With MACE-MPA-0 (machine-learned potential), we obtain for CuNi2Se4 [C2/m] (remark: without LO-TO splitting) a highest phonon wavenumber at q = 0 (without LO–TO splitting) of 189 cm-1.